Simulation summary

- CH4 on an a-InGaZnO4 surface with an OH density of 6.9 nm⁻², molecularly adsorbed at 0.86 per nm²: ωB97M-V//r²SCAN+rVV10 (remark: not checked against measurements; one small patch, and a learned potential made the glass; the surface is metastable, as it has a lower form) adsorption energy, negative when adsorption is favourable -0.28 eV
- a-SiO2 surface at a coverage of 4.1 OH/nm², band of the Si-O stretch of OH bonded to Si (mixed with the motion of the slab's own bonds; the lower in wavenumber of 2 such; one mode per cell) at the reacting site after the step O-H* + Hf(NEtMe)4 → O-Hf(NEtMe)3* + HNEtMe, 1.5 nm² supercell: rev-vdW-DF2 (remark: one small patch, and a learned potential made the glass; the product may have lower forms) mean bond distance of the stretching bonds 1.639 Å